Calculated properties

Rh/Ru(0001) at 250 °C with an interlayer of Co and −1.5% strain on the slab
functional: VASP (RPBE)
d-band centre (ε_d): -1.55 eV
minimum exchange energy with the second layer: 0.24 eV
adsorption energy per adsorbed CO: -1.36 eV
C–O stretch frequency of on-top CO: 2038 cm-1

Pt/Ir(111) at +1.8% strain, 110 °C
functional: VASP (RPBE)
d-band centre (ε_d): -2.30 eV
minimum exchange energy with the second layer: 0.49 eV
adsorbate–substrate stretch frequency of on-top CO: 484 cm-1
desorption temperature: 325 K
CO surface coverage: 0.25 ML

−1.8% strained Pt/Pd/Ir(111)
functional: RPBE
d-band centre (ε_d): -2.23 eV
minimum exchange energy with the second layer: 0.06 eV
deviation of OH above the scaling line: 0.23 eV

Rh/Ir(111) (ε = +2%)
functional: VASP (RPBE)
d-band centre (ε_d): -1.72 eV
minimum exchange energy with the second layer: 0.01 eV
deviation of OH above the scaling line: -0.11 eV
oxygen reduction overpotential: 1.29 V

+1.2% strained Pt₃Sn/Re(0001) surface at 150 °C
functional: VASP (RPBE)
d-band centre (ε_d): -2.55 eV
minimum exchange energy with the second layer: 1.08 eV
adsorption energy per adsorbed CO: -0.732 eV
adsorbate–substrate stretch frequency of on-top CO: 433 cm-1

Pd-covered Rh(111)
functional: our DFT code (PBE)
d-band centre (ε_d): -2.23 eV
minimum exchange energy with the second layer: 0.42 eV
deviation of OH above the scaling line: 0.03 eV
oxygen reduction overpotential: 0.834 V

platinum on rhenium on ruthenium (0001) at a temperature of 200 °C
functional: RPBE
d-band centre (ε_d): -2.95 eV
minimum exchange energy with the second layer: 0.27 eV

Rh3Pd/Ru(0001) at −2% strain
functional: VASP (RPBE)
d-band centre (ε_d): -1.90 eV
minimum exchange energy with the second layer: 0.35 eV
deviation of OH above the scaling line: 0.02 eV
oxygen reduction overpotential: 1.16 V